wolframite-type scandium tantalate by an optimally tuned hybrid with spin-orbit coupling -> calculated band gap 6.44 eV
monoclinic beryllium diphosphide (space group C2/c) by an optimally tuned hybrid -> calculated band gap 1.67 eV
tetragonal Zn8TiGe3Si4P16 (space group I-4), start: r²SCAN by GW (G0W0@r²SCAN) -> calculated band gap 1.80 eV
Zr2O(PO4)2 (space group Cmce) by HSE06 hybrid DFT -> calculated band gap 6.06 eV
orthorhombic AuNb (space group Cmme) by r2SCAN meta-GGA -> calculated band gap 0.00 eV
orthorhombic potassium niobate (space group Amm2) by HSE06 hybrid DFT -> calculated band gap 3.42 eV
tetragonal AlHg2CuTe4 (space group I-42m) by r2SCAN meta-GGA -> calculated band gap 0.45 eV
monoclinic VSc7Au8S16 (space group C2/m) by r²SCANh -> calculated band gap 1.30 eV
AgCuHgSiSe4 (space group Pc) by HSE06 hybrid DFT -> calculated band gap 1.00 eV
orthorhombic MnErSi (space group Pnma) by r2SCAN meta-GGA (remark: 4f levels left out) -> calculated band gap 0.00 eV
monoclinic HfK2I6 (space group C2/m) by HSE06 hybrid DFT -> calculated band gap 3.11 eV
monoclinic GaY3Te2 (space group C2/m) by HSE06 hybrid DFT -> calculated band gap 0.00 eV